Calculated properties

Compound & Symmetry & System & Functional & Result \\
\hline
AlGaO3 & Cm & -1.5% (001) biaxial strain & DFT-PBEsol & longest distance from Ga to its first shell of neighbours 2.058 Å; strain normal to the (001) plane 0.967 % \\
Ga5AlP6 & Cm & +1% biaxial strain in the (001) plane & DFT-PBEsol & longest distance from Ga to its first shell of neighbours 2.373 Å; strain normal to the (001) plane -0.471 % \\
Al3GaO6 & Cm & -2% (100) biaxial strain & DFT-PBE & longest distance from Ga to its first shell of neighbours 2.080 Å; strain normal to the (100) plane 2.235 % \\
Ga2InO6Y & Cm & +1.2% uniaxial deformation along [100] & DFT-PBE & longest distance from Ga to its first shell of neighbours 2.180 Å; mean transverse strain -0.333 % \\
Al2AsGa2P3 & Cm & +0.5% uniaxial deformation along [001] & DFT-PBE & longest distance from Ga to its first shell of neighbours 2.468 Å; mean transverse strain -0.111 % \\
GaIn3N4 & Pm & +2% (001) biaxial strain & DFT-PBE & longest distance from Ga to its first shell of neighbours 2.085 Å; strain normal to the (001) plane -1.549 % \\
GaInN3Sc & Cm & +0.8% (100) biaxial strain & DFT-PBEsol & longest distance from Ga to its first shell of neighbours 2.032 Å; strain normal to the (100) plane -0.750 % \\
InGa4AlP6 & Cm & +0.5% biaxial strain in the (100) plane & DFT-PBEsol & longest distance from Ga to its first shell of neighbours 2.388 Å; strain normal to the (100) plane -0.305 % \\